{"formula": "Na2CaCl4", "sg": "C2/m", "xc": "r²SCAN", "remark": "doubtful", "mean electron mass [m_e]": 1.01}
{"formula": "Zn7SeS5Te", "sg": "Cm", "xc": "r²SCAN", "mean electron mass [m_e]": 0.17}
{"formula": "Ca2ZrTiN4", "sg": "P4mm", "xc": "LDA", "remark": "doubtful", "mean electron mass [m_e]": 0.29}
{"formula": "ZnRb2GeTe4", "sg": "I-42m", "xc": "PBEsol", "mean electron mass [m_e]": 0.31}